LDA run on ordered Rb0.75Na0.25Br [Pm-3m, cubic] finished: transverse speed of sound in a polycrystal = 1.554 km/s, elastic Debye temperature = 158.6 K
optB88-vdW run on RuRh [P-3m1] finished: energy of formation = 0.0 eV per atom
PBEsol run on Ti2CGe MAX phase [P63/mmc, hexagonal], at a pressure of 12 GPa finished: resistivity at 300 K = 12 μΩ cm [experiment: Ti2CGe (211 MAX phase, P63/mmc) at ambient pressure: resistivity 30 μΩ cm (300 K)]
PBEsol run on Ga1 Li2 Pt1 [F-43m, cubic], constrained to the Li2PtAl lattice finished: calculated band gap = 0.0 eV